First-principles data

| formula | symmetry | case | method | remark | result |
|---|---|---|---|---|---|
| ZrCo2As2 | I4/mmm | - | PBEsol+SOC | - | density of states within about 0.2 eV of the Fermi energy 0.511 states/eV per atom; largest atomic spin magnetic moment 0.574 μ_B; largest orbital moment magnitude on any atom 0.031 μ_B |
| rutile RuO$_{2}$ | - | +0.5% uniaxial strain along [100] | r2SCAN+SOC | - | density of states within about 0.2 eV of the Fermi energy 0.506 states/eV per atom; elastic strain energy 0.078 meV per atom; uniaxial stress (tension positive) 0.497 GPa |
| AlB3As4 | R3m | on the lattice of AlB3P4 | SCAN+rVV10 | - | density of states within about 0.2 eV of the Fermi energy 0.099 states/eV per atom |
| HfZr3Ag2 | P4mm | - | MS-B86bl | - | density of states within about 0.2 eV of the Fermi energy 0.519 states/eV per atom |
| ScAl2Si | I-4m2 | - | PBEsol+SOC | - | density of states within about 0.2 eV of the Fermi energy 0.343 states/eV per atom; Fermi velocity averaged over the Fermi surface 6.308 10⁵ m/s |
| AuSn | #166 | - | HSE06 | - | density of states within about 0.2 eV of the Fermi energy 0.373 states/eV per atom; Fermi velocity averaged over the Fermi surface 15.45 10⁵ m/s |
| ordered SrRu$_{2}$GeAs$_{0.5}$P$_{0.5}$ | #38 | +2% biaxial strain in the (100) plane | AM05 | doubtful | density of states within about 0.2 eV of the Fermi energy 0.452 states/eV per atom |
| In$_{5}$N$_{4}$P | #160 | at 10 GPa | PBEsol | - | density of states within about 0.2 eV of the Fermi energy 0.060 states/eV per atom |